Simulation summary

MS0 gives a two-dimensional (2D) nanosheet of Pt2PdSe6 (space group No. 162) (number of layers: 1) a conduction band minimum below the vacuum level of 4.4 eV.
DFT (PBEsol) gives silver-site cadmium in B11 TiAg (1 in every 16 substituted) a substitution energy of -0.1 eV.
HLE17 gives InAl4As2Sb3 (space group No. 8) a computed width of the largest electronic gap close to EF of 1.074 eV and a computed gap between the highest occupied and lowest unoccupied levels of 1.074 eV.
DFT (PBEsol) gives Co3PtAl4 (space group No. 146) an alloy formation enthalpy from the P213 parent compounds PtAl and CoAl of 14.21 meV atom⁻¹, an isotropic Poisson ratio (VRH) of 0.303, a longitudinal wave velocity of the polycrystalline aggregate of 5.950 km s⁻¹, a vt (polycrystal) of 3.162 km s⁻¹ and a θD from the mean sound velocity of 453.3 K.